* melt-quenched amorphous InGaZnO4 (quench rate 3 K/ps), In atom (bonded to 6 O at 2.11 to 2.30 Å), defect-free quenched configuration #7: DFT (r2SCAN) (remark: such values missed their lab check, which had only other elements; a learned potential made the glass; the sign means little, as η is near 1) ¹¹⁵In NQCC (C_Q) -193 MHz, asymmetry ηQ of the quadrupole coupling tensor 0.98